Simulation summary

Task: estimate the HSE06+D3 result for C2N2S3 in Pnma (at 6 GPa).
Answer: calculated lowest direct bandgap 3.536 eV

Task: estimate the PBEsol result for ordered Mg₀.₅Zn₀.₅O in Cm, monoclinic (+0.8% (001) biaxial strain).
Answer: average electron effective mass 0.26 m_0

Q: What does r²SCAN give for ZrNb₂Pt in Ama2, orthorhombic (6 GPa)?
A: The D(E) averaged from about 0.2 eV below to about 0.2 eV above E_F is 0.595 states/eV per atom.

Q: What does rev-vdW-DF2 give for CuGaCl₄ in P-1, triclinic (remark: doubtful)?
A: The reciprocal of the direction-averaged inverse hole effective mass is 3.212 m_0.

Q: What does HSE06+D3 give for C2H6Cl5SeTa in Cmc21 (+2% biaxial strain in the (001) plane)?
A: The a-axis lattice constant is 8.332 Å, the b is 12.34 Å, the cell parameter along the c axis is 10.77 Å, the density is 2.802 g/cm3, the avg. NN distance r_NN is 1.633 Å and the minimum distance from Cl to its nearest neighbors is 2.289 Å.

Q: What does HSE06 give for NiIr2Se4 in C2/m (-2.4% uniaxial strain along [001])?
A: The D(E) averaged from about 0.2 eV below to about 0.2 eV above E_F is 0.470 states/eV per atom.

Q: What does r²SCAN give for Ga3Al4As4Sb3 in R3m?
A: The volume per atom is 25 Å³ per atom.

Q: What does r²SCAN give for Rb2K2ZnP2 in R-3m (+3.6% uniaxial strain along [1-100])?
A: The volume per atom is 37 Å³ per atom.